First-principles data

amorphous 2:1:2 indium-gallium-zinc oxide, Ga atom (neighbours O at 1.89, 1.95, 1.96 and 2.00 Å; H at 1.69 Å; nearest metal In at 2.96 Å; 1.69 Å from the defect) at an O vacancy holding two H (charge 0; as two H on metals; the missing O was bonded to 2 In, 1 Ga and 1 Zn; nearest metals Zn at 1.9 Å, In at 2.2 Å, Ga at 2.3 Å, In at 2.6 Å and Zn at 3.1 Å)
functional: LAK on r2SCAN geometries
remark: such values missed their lab check; a learned potential made the glass; includes a lasting rearrangement of the glass
quadrupole coupling C_Q of ⁷¹Ga: 21.1 MHz
field-gradient asymmetry η: 0.12